Calculated properties

1. NaAgS (Cmcm): DD-RSH-CAM with spin-orbit coupling calculated E_g 3.04 eV
2. Er3OsSi2 (P63/mcm, no. 193): r2SCAN (remark: 4f levels left out) calculated E_g 0.00 eV